DFT results

DFT (PBEsol) gives MgCu2B2 (space group I4/mmm) (remark: doubtful: two programs disagree under PBEsol) an in-plane ρλ product of 10.85 10⁻¹⁶ Ω m². r2SCAN meta-GGA predicts that ScZrTe (space group P4/nmm) has a cell volume per atom of 23 Å3/atom.